crystal & space group & system & theory & remark & result \\
\hline
Ti4VC2N3 & R3m & tin atom occupying a titanium lattice site (site 1 of 4), on 1 of 16 sublattice sites & PBEsol & - & near-Fermi-level density of states (DOS, window half-width ≈ 0.4 eV) 0.389 states/eV per atom \\
BiInO3 & Pnma & - & PBEsol & - & E_form -1.42 eV per atom \\
HfVSnS6 & Cm & free-standing 2D crystal, 2-layer & HSEsol & - & calculated E_gap 0.97 eV \\
RbKTl2Cl4 & P2/m & neutral K-on-Rb antisite, 32-atom cell, from the pure elements & SevenNet-0 (machine-learned potential) & - & defect formation energy -0.02 eV \\
InAl5As6 & R3 & neutral interstitial indium, supercell size: 24 atoms & PBEsol+D3 & doubtful & cell spin magnetic moment 0.000 μB; largest on-site spin moment 0.000 μB \\
LaInPo2 & Amm2 & - & HSE12 & - & calculated largest eigenvalue gap in the neighborhood of the Fermi level 0.469 eV; calculated highest occupied to lowest unoccupied eigenvalue gap 0.469 eV \\
(100)-oriented HfNb2TiO8 surface & Cmm2 & 10.1 Å thick film & r²SCAN+D3(BJ) & - & near-Fermi-level density of states (DOS, window half-width ≈ 0.2 eV) 0.210 states/eV per atom; spin polarisation of the electronic states near the Fermi level 43.28 %; largest on-site spin moment 0.555 μB \\
Pt3ZnPb2 & Cmcm & - & SevenNet-l3i5 (machine-learned potential) & doubtful: it relaxed to a cell whose proportions differ from the given one's by over 8% & cell volume per atom 20.9 Å3/atom \\
TiHfCN & P4/mmm & - & BLYP & - & near-Fermi-level density of states (DOS, window half-width ≈ 0.2 eV) 0.296 states/eV per atom; Fermi-surface average of vF 6.636 10⁵ m/s \\
RuPtZnAl & F-43m & neutral zinc-on-ruthenium antisite, supercell size: 32 atoms & r2SCAN & - & near-Fermi-level density of states (DOS, window half-width ≈ 0.4 eV) 0.235 states/eV per atom \\
Ba3Ca4 & I4/mmm & - & PET-MAD-S 1.6 (machine-learned potential) & doubtful: it relaxed to a cell whose proportions differ from the given one's by over 8%; without LO-TO splitting & highest optical phonon frequency at Γ 148 1/cm \\
LaNiO3 & Imma & zinc atom occupying a nickel lattice site, on 1 of 8 sublattice sites & PBEsol & doubtful: two programs disagree under PBEsol & cell spin magnetic moment 1.199 μB \\